formula	space group	system	theory	remark	result	experiment
Sn3MgO4 (tin magnesium oxide)	Amm2, #38	free-standing 2D crystal, 2 layers thick	PBE+D3(BJ)	doubtful	ionisation energy 4.19 eV	-
TlGa3Ge4Te4	Cm, #8	free-standing 2D crystal, 2 layers thick	PBE+D3	doubtful	CBM depth below vacuum 4.14 eV	-
HfTi3C2N2	Pmm2, #25	neutral vacancy on the N sublattice (V(N)) (site 1 of 2), 32-atom supercell, referenced to the pure elements	DFT-LDA	doubtful: it includes the strain energy of another functional's geometry	energy of formation 4.28 eV	-
Cr2Tl intermetallic	I4/mmm, #139	(100) surface plane, 4.5 Å thick film	DFT (PBEsol)	doubtful	surface energy σ 1.54 J/m^2	-
Ga2Al2N3P	P3m1	-	DFT (PBE)	-	electronic DOS in a window of about ±0.4 eV centered on the Fermi energy 0.070 states/eV per atom	-
SrIr2 intermetallic	Fd-3m, #227	Ag on the Ir site (Ag(Ir)), sublattice concentration 1/16	vdW-DF-cx	doubtful: it includes the strain energy of another functional's geometry	energy of substitution -0.08 eV	-
InGaSSe	R3m	sheet, 1 layer	revPBE	-	calculated E_gap 1.44 eV	-
HfTiO4 (hafnium titanium oxide)	C2/m, #12	-	RPBE	-	average volume per atom 13.2 Å³/atom	-
CoAg	P4/mmm	-	DFT (PBEsol)	-	electronic DOS in a window of about ±0.4 eV centered on the Fermi energy 1.217 states/eV per atom; electron spin polarization in an energy window around E_F -75.10 %; maximum local spin moment 1.756 μ_B	-
BP	P63/mmc	sheet, 3 layers	hybrid DFT (HSE06)	-	ionisation energy 5.47 eV	-
MgZnO2 (magnesium zinc oxide)	P3m1, #156	neutral vacancy on the O sublattice (V(O)) (next to 1 Mg and 3 Zn), +1.5% biaxial (0001) strain, 36-atom supercell, elemental reference states	DFT (PBEsol)	doubtful: it includes the strain energy of another functional's geometry	energy of formation 4.38 eV	-
BiSb3Se2Te4	-	free-standing 2D crystal	DFT (PBE)	-	calculated largest gap near E_F 0.691 eV; calculated occupied-unoccupied gap 0.691 eV	-
Na6O2BrCl	Fm-3m, #225	neutral antisite Br on the Cl sublattice (Br(Cl)), 40-atom supercell, referenced to the pure elements	DFT (PBE)	doubtful: it includes the strain energy of another functional's geometry	energy of formation 0.33 eV	-
WSiC2	P3m1, #156	neutral antisite C on the Si sublattice (C(Si)) (site 2 of 2), 32-atom supercell, referenced to the pure elements	PET-OMat-S (machine-learned potential)	-	energy of formation 3.54 eV	-
VSe2	P-3m1	-	PBE+D3(BJ)	not the ground state	electronic DOS in a window of about ±0.2 eV centered on the Fermi energy 0.662 states/eV per atom; mean Fermi velocity ⟨v_F⟩ 3.294 10⁵ m/s; electron spin polarization in an energy window around E_F -0.73 %; maximum local spin moment 0.445 μ_B	-
GaIn3N4	P-43m	neutral In interstitial, 32-atom cell	DFT (PBE)	-	maximum host-atom displacement 2.194 Å	-
GaAlAs2 (gallium aluminum arsenide)	-	(11-20)-cut slab, around 8 Å thick, {110} surface in the parent cubic setting	HSE06@PBE	-	CBM depth below vacuum 3.85 eV	-
α-YAl3	-	Zn on the Al site (Zn(Al)), sublattice concentration 1/18	DFT (PBEsol)	-	energy of substitution 0.18 eV	-
Zn5SeTe4	R3m, #160	(11-20) surface plane, 4.2 Å thick film	DFT (r2SCAN)	-	surface energy σ 0.25 J/m^2	-
YSc2N3 (yttrium scandium nitride)	-	(110)-cut slab, thickness ≈ 9 Å, indexed as {100} in the underlying cubic cell, In substituted for the outermost Y	DFT (PBE)	-	CBM depth below vacuum 3.73 eV	-
AuI (gold iodide)	P42/ncm, #138	free-standing 2D crystal, 3 layers thick	PBE+D3(BJ)	-	directional harmonic mean hole mass ⟨1/m_h*⟩⁻¹ 0.391 m₀	-
Ag3In	-	(10-10) film, about 8 Å thick, with Au for the outermost In	DFT (r2SCAN)	-	work function Φ 4.52 eV	-
Pt2CuZn intermetallic	Fm-3m, #225	(110) surface plane, 8.5 Å thick film	DFT (PBE)	doubtful: it includes the strain energy of another functional's geometry	surface energy σ 1.41 J/m^2	-
LiAgF2	I-42d	(110) surface, 9.2 Å film	DFT (PBE)	-	avg. NN distance r_NN 1.933 Å; geometric slab thickness excluding atomic radii 8.123 Å; smallest interatomic separation 1.781 Å	-
Mn3Co2IrGe6	Cmmm	-	WC	-	electronic DOS in a window of about ±0.4 eV centered on the Fermi energy 0.631 states/eV per atom; electron spin polarization in an energy window around E_F 5.27 %; maximum local spin moment 1.916 μ_B	-
CdZnTe2	P3m1	(11-20) surface, 4.4 Å film	HSE06@PBE	-	calculated direct band gap 3.188 eV	-
Al3AsSb2	P-4m2, #115	neutral vacancy on the Sb sublattice (V(Sb)) (site 3 of 3), calculated in a cell of 24 atoms	RPBE	doubtful	M_tot per cell 0.332 μ_B; maximum local spin moment 0.073 μ_B	-
CsRbO6Cl2	R3m, #160	neutral vacancy on the Cl sublattice (V(Cl)) (site 2 of 2), calculated in a cell of 30 atoms	PBE+D3(BJ)	-	M_tot per cell 1 μ_B; maximum local spin moment 0.382 μ_B	-
WVSe4 (tungsten vanadium selenide)	P-6m2, #187	neutral vacancy on the Se sublattice (v(Se)) (next to 3 W), calculated in a cell of 24 atoms	PBE+D3(BJ)	-	mean outward relaxation of the nearest neighbours around the defect -0.068 Å; maximum host-atom displacement 0.092 Å	-
α-Pt2Si	-	(101) surface plane, 6.6 Å thick film	rev-vdW-DF2	-	work function Φ 5.27 eV	Pt2Si (I4/mmm): work function = 5.6 eV
chalcopyrite CuBS2	-	(110) surface plane, 7.0 Å thick film	DFT (PBEsol)	-	ionisation energy 5.39 eV	-
LiHg3	-	(0001) film, about 7 Å thick, with Zn for the outermost Hg	DFT (r2SCAN)	-	calculated E_gap 0.00 eV	-